First-principles data

Task: estimate the HSE06+D3(BJ)//r²SCAN+rVV10 result for Au_6 on clean Ge(100)-p(2×2) with buckled dimers (putative global minimum, unreacted with the surface) (remark: the same calculation in r2SCAN+rVV10 missed its lab check; may include a change of the surface itself; rests on an intact structure that is metastable against reacting with the surface).
Answer: binding energy per atom relative to isolated adatoms (positive = bound) 0.39 eV

Q: What does DFT-PBEsol give for a 3-atom Au cluster on Pt(111) (lowest form found, unreacted with the surface) (remark: the same calculation in r2SCAN+rVV10 missed its lab check)?
A: The binding energy per atom relative to isolated adatoms (positive = bound) is 0.20 eV, the energy to remove one atom from the cluster as an isolated adatom is 0.38 eV, the energy per metal atom referenced to the bulk phase of the metal is 0.31 eV and the per-atom atomisation energy of the adsorbed cluster into gas-phase atoms, leaving the clean slab is 3.42 eV.

Q: What does HSE06+D3(BJ)//r²SCAN+rVV10 give for monolayer WSe2 with an adsorbed In_2 cluster (putative global minimum, unreacted with the surface) (remark: the same calculation in r2SCAN+rVV10 missed its lab check)?
A: The binding energy per atom relative to isolated adatoms (positive = bound) is 0.32 eV, the energy to remove one atom from the cluster as an isolated adatom is 0.64 eV and the per-atom atomisation energy of the adsorbed cluster into gas-phase atoms, leaving the clean slab is 1.42 eV.

Q: What does r²SCAN+rVV10 give for W_5 on TiN(111):F, with F in all sites of the next N layer (putative global minimum, unreacted with the surface) (remark: this method missed its lab check; a larger cell may hold a lower, longer shape; rests on an intact structure that is metastable against reacting with the surface; an idealized termination)?
A: The binding energy per atom relative to isolated adatoms (positive = bound) is 3.98 eV, the energy to remove one atom from the cluster as an isolated adatom is 6.01 eV, the energy per metal atom referenced to the bulk phase of the metal is 4.14 eV, the per-atom atomisation energy of the adsorbed cluster into gas-phase atoms, leaving the clean slab is 4.21 eV and the E_frag (3 + 2 atoms, fragments adsorbed) is 7.47 eV.

Q: What does HSE06+D3(BJ)//r²SCAN+rVV10 give for Mo_2/m-HfO2(-111) (clean surface) (putative global minimum, unreacted with the surface) (remark: the same calculation in r2SCAN+rVV10 missed its lab check; rests on an intact structure that is metastable against reacting with the surface)?
A: The binding energy per atom relative to isolated adatoms (positive = bound) is 1.32 eV and the energy to remove one atom from the cluster as an isolated adatom is 2.65 eV.

Q: What does DFT-PBEsol give for a 5-atom Al cluster on bare ZrN(100) (lowest form found, unreacted with the surface) (remark: the same calculation in r2SCAN+rVV10 missed its lab check)?
A: The binding energy per atom relative to isolated adatoms (positive = bound) is 0.33 eV, the energy to remove one atom from the cluster as an isolated adatom is 0.12 eV, the energy per metal atom referenced to the bulk phase of the metal is 0.11 eV, the per-atom atomisation energy of the adsorbed cluster into gas-phase atoms, leaving the clean slab is 3.70 eV and the E_frag (3 + 2 atoms, fragments adsorbed) is 0.27 eV.

Q: What does DFT-PBEsol give for W_4/AlN(10-10) (clean surface) (putative global minimum, unreacted with the surface) (remark: the same calculation in r2SCAN+rVV10 missed its lab check)?
A: The binding energy per atom relative to isolated adatoms (positive = bound) is 2.17 eV, the energy to remove one atom from the cluster as an isolated adatom is 2.59 eV, the energy per metal atom referenced to the bulk phase of the metal is 3.01 eV, the per-atom atomisation energy of the adsorbed cluster into gas-phase atoms, leaving the clean slab is 6.13 eV and the E_frag (2 + 2 atoms, fragments adsorbed) is 2.21 eV.

Task: estimate the rev-vdW-DF2 result for Ag ad-cluster of 3 atoms on a freestanding MoS2 sheet one layer thick, lacking one in 16 of its top S atoms (putative global minimum, unreacted with the surface) (remark: the same calculation in r2SCAN+rVV10 missed its lab check; each separated part has a vacancy of its own).
Answer: binding energy per atom relative to isolated adatoms (positive = bound) -0.34 eV and energy to remove one atom from the cluster as an isolated adatom 0.12 eV

Q: What does DFT-PBEsol give for cluster of 2 Re atoms on Si(111) terminated by a single H on each top Si atom (lowest-energy isomer located, incl. any surface reaction) (remark: the same calculation in r2SCAN+rVV10 missed its lab check; it reacts with the surface, and a lower structure may well be missing)?
A: The binding energy per atom relative to isolated adatoms (positive = bound) is -0.25 eV, the energy per metal atom referenced to the bulk phase of the metal is 3.11 eV and the per-atom atomisation energy of the adsorbed cluster into gas-phase atoms, leaving the clean slab is 5.67 eV.

Task: estimate the RPBE result for Al2 cluster on Al(111) (putative global minimum, unreacted with the surface) (remark: the same calculation in r2SCAN+rVV10 missed its lab check).
Answer: binding energy per atom relative to isolated adatoms (positive = bound) 0.17 eV, energy to remove one atom from the cluster as an isolated adatom 0.35 eV, energy per metal atom referenced to the bulk phase of the metal 0.53 eV and per-atom atomisation energy of the adsorbed cluster into gas-phase atoms, leaving the clean slab 2.63 eV

Q: What does DFT-PBEsol give for the Cu_n cluster (n = 2) adsorbed on a 1T-phase SnS2 monolayer (putative global minimum, unreacted with the surface) (remark: the same calculation in r2SCAN+rVV10 missed its lab check; a much lower form may have been missed; the flat form isn't level)?
A: The binding energy per atom relative to isolated adatoms (positive = bound) is -0.19 eV, the energy to remove one atom from the cluster as an isolated adatom is -0.37 eV, the energy per metal atom referenced to the bulk phase of the metal is 0.91 eV and the per-atom atomisation energy of the adsorbed cluster into gas-phase atoms, leaving the clean slab is 3.17 eV.

Q: What does r²SCAN+rVV10 give for a supported Ru2 cluster on SiO2(101) in the α-cristobalite phase (NH2 density 4.9 nm⁻²) (putative global minimum, unreacted with the surface) (remark: this method missed its lab check; may include a change of the surface itself; an atom lies within the surface; the surface is metastable, as it has a lower form)?
A: The binding energy per atom relative to isolated adatoms (positive = bound) is 0.78 eV and the energy to remove one atom from the cluster as an isolated adatom is 1.55 eV.